Simulation summary

TASK run on V_O with added S near the a-HfO2/a-InGaZn4O7 interface, 0.2 Å from interface 1 on the amorphous HfO2 side (remark: one site in one model; the passivant doesn't stay bonded at the defect; the defect moves or rebonds away from this site; includes a wider rearrangement of the stack; an unsure charge correction; its depth differs with its charge; the same calculation in HSE06 missed its lab check) finished: transition level above valence band of amorphous InGaZn4O7 (+6/+4) = 1.57 eV